MgZn5O6 (P3m1) | MACE-MPA-0 (machine-learned potential) | ΔHf: -1.77 eV per atom
TaNb2Ru9 (P-3m1) | PET-OMat-S (machine-learned potential) | ΔHf: -0.13 eV per atom
tetragonal Zr3HfSr2Ba2O12 (P4mm, No. 99) | PBEsol | ΔHf: -3.41 eV per atom
hexagonal TaS (P-6m2, No. 187) | PBE | ΔHf: -0.70 eV per atom
orthorhombic Sn2Si3CGe4 (Imm2, No. 44) | PBE | ΔHf: 0.29 eV per atom
tetragonal Ge2SiN4 (I-42d, No. 122) | PBE (remark: doubtful) | ΔHf: -0.26 eV per atom
rhombohedral SnMgLi2Ge2 (R3m, No. 160) | PBE | ΔHf: -0.23 eV per atom
orthorhombic Mo2W3Ta2 (Fmm2, No. 42) | WC (remark: doubtful: it includes the strain energy of another functional's geometry) | ΔHf: -0.06 eV per atom